DFT results

| compound | symmetry | method | remark | electron effective mass m* [mₑ] |
|---|---|---|---|---|
| LiAlS2 | I-42d | HSE06 | - | 0.42 |
| Ba4SeTe3 | Cmmm | PBEsol | doubtful | 0.36 |